Simulation summary

Calculations on the (10-11) surface of Y2PTe [P63/mmc] (ending in Y over P and, on the other side, ending in Te over Y and P) with r²SCAN+rVV10 yield a mean surface energy of 1.20 J/m² and a mean tensile surface stress averaged over directions of 0.9 N/m.
Calculations on a (100)-oriented Ca4YIn5 surface [P4/mmm] (terminated by In (out of 5 In) over Ca4Y and, on the other side, terminated by 4 In (out of 5 In) over Ca4Y) with r²SCAN yield a mean surface energy of 0.97 J/m² and a mean tensile surface stress averaged over directions of 0.5 N/m.
With r²SCAN, we obtain for a (111)-oriented Zr3Ta3N surface [Fd-3m] (terminated by 3 Zr over TaN3 and, on the other side, terminated by 3 Ta over 3 Zr) a mean surface energy of 1.85 J/m² and a mean tensile surface stress averaged over directions of 2.6 N/m.
With r²SCAN, we obtain for the (110) surface of Mo4Co2C [Fd-3m] (ending in Mo3Co2C over Co and, on the other side, ending in Co over 2 Mo) a mean surface energy of 2.99 J/m² and a mean tensile surface stress averaged over directions of 2.5 N/m.
Calculations on a (10-11)-oriented Nb6Zn7 surface [R-3m] (terminated by a half layer of Nb over 2 Zn and, on the other side, terminated by a half layer of Nb over Nb and Zn) with r²SCAN yield a mean surface energy of 2.21 J/m² and a mean tensile surface stress averaged over directions of 1.8 N/m.
Calculations on a (101)-oriented BaCu9Ge4 surface [I4/mcm] (terminated by Ba over Cu2Ge and, on the other side, terminated by Cu2Ge over Cu2Ge and Cu) with r²SCAN yield a mean surface energy of 1.23 J/m² and a mean tensile surface stress averaged over directions of 1.0 N/m.
Calculations on a (001)-oriented CaTiO3 surface [Cmcm] (terminated by Ca2O2 over O and, on the other side, terminated by O over Ti2O2) with r²SCAN yield a mean surface energy of 1.25 J/m², a filled surface states above valence top of 0.88 eV and a mean tensile surface stress averaged over directions of 0.8 N/m.
With r²SCAN, we obtain for a (111)-oriented NiCo5S8 surface [F-43m] (terminated by Co over Ni and, on the other side, terminated by Co over 3 S) a mean surface energy of 1.15 J/m² and a mean tensile surface stress averaged over directions of -0.2 N/m.
Calculations on the (100) surface of Co2FeSi [Fm-3m] (ending in 2 Co over FeSi and, on the other side, ending in FeSi over 2 Co) with r²SCAN yield a mean surface energy of 2.90 J/m² and a mean tensile surface stress averaged over directions of 3.9 N/m.
With r²SCAN, we obtain for the (011) surface of ZrTa2C3 [Immm] (ending in Zr over C and, on the other side, ending in C over Ta, C and Ta) a mean surface energy of 3.01 J/m² and a mean tensile surface stress averaged over directions of 1.9 N/m.
Calculations on the (100) surface of MnCoSb [Fm-3m] (ending in 4 Co over Sb and, on the other side, ending in Mn4Sb4 over 4 Co) with r²SCAN yield a mean surface energy of 1.33 J/m² and a mean tensile surface stress averaged over directions of 0.8 N/m.
With r²SCAN, we obtain for a (111)-oriented Ag2CdSiTeS3 surface [Cm] (terminated by S over Si and, on the other side, terminated by Ag over S) a mean surface energy of 0.32 J/m² and a mean tensile surface stress averaged over directions of 0.2 N/m.